{"compound": "Ag2TeSO6", "space_group": "Cm", "method": "PBEsol+D3", "remark": "doubtful: it includes the strain energy of another functional's geometry", "alloy formation enthalpy from the C2/m parent compounds AgSO₃ and AgTeO₃ [meV/atom]": 34.52}